DFT results

At the r2SCAN ΔSCF on r2SCAN+rVV10 geometries level, an O atom (bonded to H and C, and to Ga of the surface; donating an H bond to O) of intact adsorbed hexafluoroacetylacetone (enol) on bare amorphous InGaZnO4 (coverage 0.86 per nm²) (remark: not checked against measurements; one small patch, and a learned potential made the glass; at best metastable, as a reacted form is lower; a bond of the surface opens) shows a core-level O 1s binding-energy shift (relative to O bonded to H and C in gaseous Hhfac) of -1.41 eV, an initial-state part of the O 1s shift (relative to O bonded to H and C in gaseous Hhfac) of 0.23 eV and a final-state (screening) part of the O 1s shift (relative to O bonded to H and C in gaseous Hhfac) of -1.64 eV.